Computed values

InGaZnO4 (amorphous), O atom (bonded to 2 In, 1 Ga and 1 Zn; 3.56 Å from the defect) at interstitial H (charge -1; as a hydroxyl; nearest metals In at 2.6 Å, Zn at 2.6 Å, Ga at 2.7 Å, In at 2.7 Å and In at 2.7 Å); LAK on r2SCAN geometries (remark: such values missed their lab check; a learned potential made the glass; metals trap two of the electrons, and in HSE06 such forms are almost never as stable as charge +1); ¹⁷O quadrupolar coupling constant C_Q: 1.69 MHz